DFT results

We ran PBE+D3(BJ) on Bi2Sb2S3Te3 in Cm and found that its a-axis length is 19.49 Å, its lattice parameter b is 4.136 Å, its lattice constant c is 7.142 Å, its D_calc is 6.631 g cm⁻³, its avg. NN distance rNN is 2.828 Å and its conventional unit cell angle β is 97.22 °.

We ran DFT-PBEsol on LiSc in P4/nmm, tetragonal (P4/nmm-type order, 17% pairs of dissimilar atoms) and found that its E_form is 0.07 eV atom⁻¹.

We ran DFT-PBE on ordered Sn0.4Ge0.6S in C2/m, monoclinic and found that its mean distance between the sulfur site and the 6 closest atoms is 2.808 Å.

When Ti2CoNi3Si6 in Amm2, orthorhombic is calculated with DFT-PBE, the D(E) averaged from about 0.4 eV below to about 0.4 eV above EF is 0.325 states/eV per atom.

When TiSiO4 in P-6m2 is calculated with r²SCAN+D3(BJ) (remark: doubtful), the electron effective mass m* is 6.57 m0.

When a sheet of Ti3SSe5 is calculated with DFT (LDA), the WF is 5.59 eV.

When ordered Mg0.2Zn0.8O in Cm, monoclinic (under biaxial strain of -1.2% in the (100) plane) is calculated with rigid-ion Morse (force field), the volume is 11.6 Å³/atom.

When Fe in Im-3m (started as Fmmm) is calculated with WC (remark: doubtful: it includes the strain energy of another functional's geometry), the energy relative to bcc is -4.10 meV atom⁻¹.